DFT results

| formula | system | method | remark | result |
|---|---|---|---|---|
| clean W(110) | reaction HfCp(NMe2)3 → C11H22HfN3* + H* (by C-H scission; HfCp(NMe2)3 = (cyclopentadienyl)tris(dimethylamido)hafnium) at a full inhibitor layer of thiophene (bound by thiophene → C4H4S*; 2.7 per nm²), surface cell area 1.48 nm², p = 10 Pa | transition-state theory on r²SCAN+rVV10 | not checked against measurements; a product has no bond to the surface, and might desorb; with estimated vibrations | log10 of the rate constant of the reverse reaction in s⁻¹ at 250 °C 9.6 |
| bare Ru(0001) | reaction Hf(MeCp)2Me(OMe) → C14H19HfO* + H* (by C-H scission; Hf(MeCp)2Me(OMe) = methoxo(methyl)bis(methylcyclopentadienyl)hafnium) at a full inhibitor layer of acetic acid (bound by AcOH → C2H3O2* + ½ H2; 7.6 per nm²), less one molecule per cell,, 1.57 nm² cell, gas at 10 Pa | transition-state theory on optB88-vdW//r²SCAN+rVV10 | not checked against measurements; a product has no bond to the surface, and might desorb; with estimated vibrations | log10 of the rate constant of the reverse reaction in s⁻¹ at 250 °C 5.0 |
| bare TiN(100) | reaction RuCp2 → C10H9Ru* + H* (by C-H scission, on the surface's metal atoms; RuCp2 = bis(cyclopentadienyl)ruthenium) at a full inhibitor layer of 3-hexyne (bound by hexyne → C6H9* + ½ H2; 2.8 per nm²), 1.78 nm² cell, gas at 10 Pa | transition-state theory on rev-vdW-DF2//r²SCAN+rVV10 | not checked against measurements; a higher saddle may lie on the way; an unconfirmed saddle; with estimated vibrations | log10 of the rate constant of the reverse reaction in s⁻¹ at 250 °C 7.1; log10 of the reactive sticking coefficient at 250 °C -26.5 |
| bare Mo(110) | reaction Mo(C6H6)2 → C12H11Mo* + H* (by C-H scission), 1.12 nm² cell, gas at 10 Pa | transition-state theory on r²SCAN+rVV10 | this method missed its lab check on sticking probabilities; crowded by its periodic images | log10 of the rate constant of the reverse reaction in s⁻¹ at 250 °C 2.9 |
| amorphous HfO2 surface with an OH density of 6.7 nm⁻² | reaction [C11H19O2]* + HfCl4 → Cl* + [C11H19O2]HfCl3* at a full inhibitor layer of 2,2,6,6-tetramethyl-3,5-heptanedione (enol) (bound by Hthd + OH* → C11H19O2* + H2O; 1.7 per nm²), surface cell area 1.19 nm², p = 10 Pa | transition-state theory on HSE06-D3(BJ)//r²SCAN+rVV10 | not checked against measurements; an unconfirmed saddle; in the adsorbed product the ligand only bridges to the surface; one patch of a glass that a learned potential made; with estimated vibrations | log10 of the rate constant of the reverse reaction in s⁻¹ at 250 °C 3.6 |
| amorphous Al2O3 with 7.2 OH per nm² | reaction O-H* + SiH3Me → O-SiH2Me* + H2 (SiH3Me = methylsilane), 1.11 nm² cell, gas at 10 Pa | transition-state theory on ωB97M-V//r²SCAN+rVV10 | r2SCAN+rVV10 missed its lab check on sticking probabilities; a higher saddle may lie on the way; one patch of a glass that a learned potential made; other bonds change too; the slab has a lower form | log10 of the rate constant of the reverse reaction in s⁻¹ at 250 °C -1.9; log10 of the reactive sticking coefficient at 250 °C -9.0 |